- gaseous Mo(BCl2O)Cl4: ωB97X-D3(BJ) dipole moment 0.93 D
- gaseous TiBr3F: ωB97X-D3(BJ) dipole moment 0.37 D
- gaseous Ta(NH2)4I: ωB97X-D3(BJ) dipole moment 5.43 D
- gaseous triplet CuH(GeH3)Cl: ωB97X-D3(BJ) (remark: a species has a lower, rearranged form; a species is a high-lying triplet, not what would really form) dipole moment 3.65 D
- gaseous WCp2F2: ωB97X-D3(BJ) dipole moment 4.96 D
- gaseous Sc(CH3)CpCl: ωB97X-D3(BJ) dipole moment 3.03 D
- gaseous Hf(C9H16NO2)2(NEt2)2 (C9H16NO2 has SMILES COCCCN=C(C)C=C(C)[O-]), derived from a hypothetical crystal (space group C2/c, 2 formula units per primitive cell) with the packing of the Zr analogue: rev-vdW-DF2 dipole moment 3.54 D, mean Hf-O bond length 2.069 Å, mean Hf-N bond length 2.215 Å
- gaseous Ni(Me-amd)I, Me-amd: N,N'-dimethylacetamidinate: ωB97X-D3(BJ) dipole moment 6.88 D
- gaseous Mo((CH3)3CNH)((CH3)3CN)(NH2)Cl2: ωB97X-D3(BJ) dipole moment 8.13 D
- gaseous S(OH)(OtBu), name: (tert-butoxo)(hydroxo)sulfur: ωB97M-V without VV10//ωB97X-D3(BJ) dipole moment 1.12 D
- gaseous Mo((CH3)3CN)2(SiH3)Cl: ωB97X-D3(BJ) dipole moment 4.40 D
- gaseous Ti(NH2)2Br2: ωB97X-D3(BJ) dipole moment 3.71 D